[revPBE] ZnSiAs2 in R3m, Ga substituting for Zn, 1 in 7: electronic density of states near the Fermi level (within about 0.4 eV) = 0.163 states/eV per atom
[optB88-vdW] LuSi2 in P6/mmm: electronic density of states near the Fermi level (within about 0.4 eV) = 0.481 states/eV per atom
[DFT-r2SCAN] GdCo2Ni3 in Cmmm, No. 65 (remark: not the ground state): electronic density of states near the Fermi level (within about 0.4 eV) = 0.778 states/eV per atom, spin polarisation near the Fermi level = -59.25 %, max. atomic spin moment ms = 6.683 μ_B
[r2SCAN+SOC] Hf2NbMo3N6 in P-62m, No. 189: electronic density of states near the Fermi level (within about 0.4 eV) = 0.268 states/eV per atom
[SCAN] Mg2AsH in P4/mmm, No. 123: electronic density of states near the Fermi level (within about 0.4 eV) = 0.043 states/eV per atom
[DFT-PBE] Hf2ZrCN2 in I4/mmm, No. 139, neutral V_Zr, 30-atom cell: electronic density of states near the Fermi level (within about 0.4 eV) = 0.249 states/eV per atom
[DFT-PBE] WMoGeSi3 in Amm2, Cu substituting for Ge, 1 in 6: electronic density of states near the Fermi level (within about 0.4 eV) = 0.259 states/eV per atom
[DFT (LDA)] Hf2ZrTa3N6 in P3m1, No. 156, Nb_Ta (site 3 of 3), 16.7% Nb: electronic density of states near the Fermi level (within about 0.4 eV) = 0.305 states/eV per atom
[PBE+SOC] ordered Hf0.5Zr0.5N in P4/nmm, No. 129: electronic density of states near the Fermi level (within about 0.4 eV) = 0.306 states/eV per atom
[rSCAN] HfZr2N3 in Immm, No. 71, O_N (site 1 of 2), 6.67% O: electronic density of states near the Fermi level (within about 0.4 eV) = 0.321 states/eV per atom
[LAK] SiAl2 in P-3m1, neutral Al-on-Si antisite, 27-atom cell: electronic density of states near the Fermi level (within about 0.4 eV) = 0.364 states/eV per atom
[DFT-PBE] ZrNb3B8 in P6/mmm, No. 191, neutral B_i, 24-atom cell: electronic density of states near the Fermi level (within about 0.4 eV) = 0.297 states/eV per atom
[DFT-PBEsol] ordered Zr0.5Ti1.5Te2P, 2D slab: electronic density of states near the Fermi level (within about 0.4 eV) = 0.461 states/eV per atom, mixing enthalpy ΔH_mix with respect to Ti2Te2P and Zr2Te2P in the same 2D structure = 12.74 meV atom⁻¹
[optB88-vdW] Pt2SSe3 in P3m1, Br substituting for Se (site 1 of 3), 1 in 12: electronic density of states near the Fermi level (within about 0.4 eV) = 0.288 states/eV per atom
[DFT-PBEsol] InLiO in P4/mmm: electronic density of states near the Fermi level (within about 0.4 eV) = 0.156 states/eV per atom
[BLYP] cubic Laves phase YAl2, neutral V_Y, 24-atom cell: electronic density of states near the Fermi level (within about 0.4 eV) = 0.467 states/eV per atom
[DFT-PBEsol] Hf2CO in R-3m, Ta substituting for Hf, 1 in 14: electronic density of states near the Fermi level (within about 0.4 eV) = 0.281 states/eV per atom
[DFT-PBE] HfTaMoNb2C5 in Imm2, No. 44: electronic density of states near the Fermi level (within about 0.4 eV) = 0.380 states/eV per atom
[DFT-PBE] TiW7 in P2/m, No. 10, neutral W_Ti, 32-atom cell: electronic density of states near the Fermi level (within about 0.4 eV) = 0.452 states/eV per atom
[r2SCAN+rVV10] Ru2FeSn in Fm-3m, neutral Fe-on-Ru antisite, 32-atom cell: electronic density of states near the Fermi level (within about 0.4 eV) = 0.468 states/eV per atom, spin polarisation near the Fermi level = 11.98 %, net spin magnetic moment per cell = 36.41 μ_B, max. atomic spin moment ms = 3.292 μ_B
[DFT-PBEsol] VCo4Ni3Si4 in Pm, No. 6, neutral Si_Ni (site 3 of 3), 24-atom cell: electronic density of states near the Fermi level (within about 0.4 eV) = 0.753 states/eV per atom
[DFT-PBEsol] Hf3CN2 in C2/m, No. 12, neutral V_Hf (site 2 of 2), 30-atom cell: electronic density of states near the Fermi level (within about 0.4 eV) = 0.207 states/eV per atom
[PBE+D3(BJ)] HfTe2 in P-3m1: electronic density of states near the Fermi level (within about 0.4 eV) = 0.284 states/eV per atom
[DFT-PBEsol] ordered TiSi0.75Ge0.25 in Fmmm, No. 69, neutral V_Si (next to 2 Ge, 2 Si and 8 Ti), 32-atom cell: electronic density of states near the Fermi level (within about 0.4 eV) = 0.690 states/eV per atom